Task: estimate the GGA-PBEsol result for Ge_As in In₂AlP₂As (P3m1) (1 out of 4) (remark: doubtful: the moment doesn't fit the electron count, so bands are partly filled on this k-mesh).
Answer: calculated E_gap (HOMO-LUMO) 0.000 eV

Q: What does B3LYP give for a neutral Ba interstitial in BaTiSi3O9 (P-6c2) (28-atom cell)?
A: The calculated E_gap (HOMO-LUMO) is 1.599 eV.